Computed values

We ran r2SCAN on orthorhombic LuCu4Al (space group Cmmm, orthorhombic) and found that its bare intraband plasma frequency ħω_p is 6.54 eV, its minimum principal-axis bare plasma energy ħω_p,min is 5.85 eV, its lowest-energy plasmon is 14.08 eV, its Q_LSP (−ε′/ε″) at 633 nm is 1.7, its fraction of incident sunlight absorbed by an opaque specimen is 27 % and its daylight transmission at 10 nm thickness is 47 %.